First-principles data

With rev-vdW-DF2, we obtain for atomic O on the Si-terminated tetragonal MoSi2(112) surface (O at 1.2 at./nm², strongest binding site) (remark: this method missed its lab check on pure metals) an energy of adsorption per O atom from H2O gas with release of H2 gas (negative for an exothermic process) of -0.93 eV.

With rev-vdW-DF2, we obtain for H adsorbed on Al/Sc-terminated Al3Sc(111) (H at 1.1 at./nm², strongest binding site) (remark: this method missed its lab check on pure metals) an adsorption energy of H relative to ½ H2(g) (negative = exothermic) of -0.46 eV.

With RPBE//r2SCAN+rVV10, we obtain for the reaction GaCH3(g) → GaCH3* (adsorption of a growth species) on 2×1 reconstruction of the clean Si(001) surface (surface supercell of 2.36 nm²) (remark: not checked against measurements) an energy of the adsorbed system relative to the separated surface and adsorbate of -1.63 eV.

Calculations on AlMe3 adsorbed on bare Ag(111) (coverage 0.87 per nm², intact) with vdW-DF2 (remark: the same calculation in r2SCAN+rVV10 missed its lab check) yield an adsorption energy relative to half a TMA dimer in the gas phase of -0.21 eV.

With rev-vdW-DF2//r2SCAN+rVV10, we obtain for AlMe3 adsorbed on GaN(10-10), with one F on each top Ga and one H on each top N (molecularly adsorbed at 1.01 per nm²) (remark: not checked against measurements; at best metastable, as a reacted form is lower in r2SCAN+rVV10) an adsorption energy relative to half a TMA dimer in the gas phase of -0.45 eV.

With rev-vdW-DF2, we obtain for atomic Si on the Ru(0001) surface (1.7 Si atoms/nm², most stable site) (remark: this method missed its lab check on pure metals) an adsorption energy (Si taken from solid Si, negative if exothermic) of -0.99 eV.

With rev-vdW-DF2//r2SCAN+rVV10, we obtain for AlCl3 adsorbed on Ge(100)-(2×1) with one OH and one H per dimer, all OH on the same side of the row (molecularly adsorbed at 0.78 per nm²) (remark: not checked against measurements) an adsorption energy referenced to half a gas-phase Al2Cl6 molecule of -1.56 eV.

With HSE06-D3(BJ) on r2SCAN+rVV10 geometries, we obtain for one Ar atom on free-standing monolayer h-BN with a four-atom hole (one N and its three neighbours) whose 6 rim atoms are replaced by O (remark: r2SCAN+rVV10 missed its lab check on the few such cases measured) a physisorption energy E_phys (negative if exothermic) of -0.109 eV.